[r²SCAN+rVV10] MFM capacitor at V = 0 (film: Pca21 Hf₀.₅Zr₀.₅O₂ (001), both electrodes: ZrB₂ (0001) with Zr termination), 8 cation planes thick, ordered alloy, AlB2-type ZrB2 strained to fit the film, abrupt single-domain model, polarization counted from cubic fluorite, at the interface that the polarization points toward (remark: not checked against measurements; the film became distorted at an interface; the film reconstructed here): area-normalised count of contacts from film oxygen to electrode zirconium = 22.7 per nm², closest O(film)···Zr(electrode) contact = 2.16 angstrom, mean separation of film O and electrode Zr atoms in contact across the interface = 2.35 angstrom, area-normalised count of contacts from film hafnium to electrode zirconium = 13.9 per nm², closest Hf(film)···Zr(electrode) contact = 3.05 angstrom, mean separation of film Hf and electrode Zr atoms in contact across the interface = 3.50 angstrom
[r²SCAN+rVV10] ferroelectric Pca2_1 ZrO₂(001) film sandwiched between Zr(0001) electrodes under short-circuit conditions, 8 cation planes thick, hcp Zr strained to fit the film, abrupt single-domain model, polarization counted from cubic fluorite, at the interface that the polarization points away from (remark: not checked against measurements; the electrode is strained by up to 6.2%; an electrode reconstructed): area-normalised count of contacts from film oxygen to electrode zirconium = 25.0 per nm², closest O(film)···Zr(electrode) contact = 2.15 angstrom, mean separation of film O and electrode Zr atoms in contact across the interface = 2.31 angstrom, 2D density of Zr_film–Zr_electrode contact pairs = 28.8 per nm², minimum Zr–Zr contact distance across the film/electrode interface = 3.07 angstrom, mean interfacial contact distance d(Zr–Zr) between film and electrode = 3.49 angstrom
[r²SCAN+rVV10] MFM capacitor at V = 0 (film: Pca21 ZrO₂ (001), both electrodes: ZrN (111) with Zr termination), 8 cation planes thick, rock-salt ZrN strained to fit the film, abrupt single-domain model, polarization counted from cubic fluorite, at the interface that the polarization points away from (remark: not checked against measurements; the electrode is strained by up to 6.2%): area-normalised count of contacts from film oxygen to electrode zirconium = 22.5 per nm², closest O(film)···Zr(electrode) contact = 2.18 angstrom, mean separation of film O and electrode Zr atoms in contact across the interface = 2.26 angstrom, 2D density of Zr_film–Zr_electrode contact pairs = 26.3 per nm², minimum Zr–Zr contact distance across the film/electrode interface = 3.14 angstrom, mean interfacial contact distance d(Zr–Zr) between film and electrode = 3.61 angstrom